[r²SCAN, with a core hole] CuNbTe2 [P63mc], element: Te: mean Te 3d5/2 core-level binding energy from core-hole calculations = 573.62 eV, range of Te 3d5/2 core-level binding energies across sites = 0.35 eV